Simulation summary

SrSnSe2 (space group R-3m) was studied in LDA, where its elastic constant C13 equals 43.32 GPa, its elastic constant C33 equals 82.89 GPa, its elastic constant C44 equals 46.05 GPa, its ν (Hill average) equals 0.271, its longitudinal sound speed in the polycrystalline material equals 4.132 km s⁻¹ and its shear sound speed (polycrystalline) equals 2.316 km s⁻¹.
Na5BrI4 (space group I4/mmm) was studied in PBEsol+D3(BJ), where its conduction-band effective mass equals 0.28 mₑ.
Within HSE06, SiGeN2O (space group P1) (+1.5% biaxial strain in the (001) plane, other dimensions held) is found to have a mean nearest-neighbour distance of 1.709 Å, a distance from silicon to the closest atom in its first coordination shell of 1.640 Å and a d_max from Si to its first coordination shell of 1.756 Å.
CdZn2Ga (space group P4/mmm) was studied in r2SCAN, where its average volume per atom equals 17.7 Å3/atom.